## Mg4Nb2O9 (space group P-3c1)
r²SCAN results
static dielectric constant: 13.2
observed: static permittivity = 11 (corundum structure, microwave range)

## tetragonal Zr4O5N2 (space group I4cm)
r²SCAN results
static dielectric constant: 26.9

## Ca2CrTaO6 (space group P21/c)
r2SCAN+U and HSE06 results
static dielectric constant: 20.0

## AgCu2TaSe4 (space group P-42m)
r2SCAN and r2SCAN+rVV10 results
static dielectric constant: 6.5

## rhombohedral KTmS2 (space group R-3m)
r²SCAN results
static dielectric constant: 10.9

## Sr3Fe2O4Cl2 (space group I4/mmm)
r2SCAN+U and HSE06 results
static dielectric constant: 12.5

## orthorhombic TeO3 (space group Pnma)
r²SCAN results
static dielectric constant: 12.5

## orthorhombic Ba2CaBi2 (space group Cmc21)
r2SCAN and r2SCAN+rVV10 results
static dielectric constant: 14.9

## triclinic Sr2Co3O8 (space group P-1)
r2SCAN+U and HSE06 results
static dielectric constant: 11.9

## monoclinic FeRuTe4 (space group P2/m)
r²SCAN results
static dielectric constant: 25.9

## ZnAl2O4 spinel
r²SCAN results
static dielectric constant: 8.6
observed: static permittivity = 8.5 (spinel, ceramic, at microwave frequency)

## trigonal Sr(BF4)2 (space group P-3m1)
r2SCAN and r2SCAN+rVV10 results
static dielectric constant: 4.5